Calculations on tricarbonyl(trimethylenemethane)ruthenium adsorbed on a full inhibitor layer of phenylphosphonic acid (bound by PhPO3H2 → PC6H6O3* + ½ H2; 4.5 per nm²), less one molecule per cell, on clean (100)-oriented TiN surface (1.78 nm² surface unit cell) with transition-state theory on r²SCAN+rVV10 (remark: not checked against measurements; with estimated vibrations) yield an Arrhenius E_des for intact molecular desorption at 250 °C of 0.49 eV, a log10(A_des / s⁻¹) for molecular desorption at 250 °C of 17.6, a log10 of the molecular desorption rate constant in s⁻¹ at 150 °C of 11.7 and a log10 of the molecular desorption rate constant in s⁻¹ at 250 °C of 12.9.
With ωB97M-V//r²SCAN+rVV10, we obtain for HfCl4 adsorbed on a full inhibitor layer of aniline (bound by aniline → aniline*; 3.3 per nm²), less one molecule per cell, on a-HfO2 (F coverage: 6.7 nm⁻²) (1.19 nm² surface unit cell) (remark: not checked against measurements; includes a rearrangement of the surface; it binds more strongly between the inhibitors; one patch of a glass that a learned potential made; the slab has a lower form) an energy change on adsorption of the intact molecule (negative if bound) of -1.54 eV.